Calculated properties

step HCOOH* → HCOO* + H* on DMPD-precovered Ru(0001) (1.3 DMPD/nm²), 1.59 nm² cell, dmpd: 2,4-dimethylpentadienyl | harmonic transition-state theory on RPBE//rev-vdW-DF2 | log10 of the forward rate constant in s⁻¹ (200 °C): 11.9 | log10 of the forward rate constant in s⁻¹ (300 °C): 12.2 | log10 of the forward rate constant in s⁻¹ (400 °C): 12.4 | log10 of the backward rate constant in s⁻¹ (300 °C, per site at unit coverages): 4.1
reaction Ir(acac)3* + H* → Ir(acac)2* + Hacac* on Ir(211) precovered with 5.5 H per nm², 1.82 nm² cell, Hacac: acetylacetone (enol), acac: acetylacetonate | harmonic transition-state theory on RPBE//rev-vdW-DF2 (remark: the barrier may be too high, as the path starts above the reactants' lowest state; the path may rise further; only an estimate, as no saddle converged; may be too fast, as any rise to the separated fragments isn't counted) | log10 of the forward rate constant in s⁻¹ (200 °C, per site at unit coverages): -18.7 | log10 of the forward rate constant in s⁻¹ (300 °C, per site at unit coverages): -13.5 | log10 of the forward rate constant in s⁻¹ (400 °C, per site at unit coverages): -9.7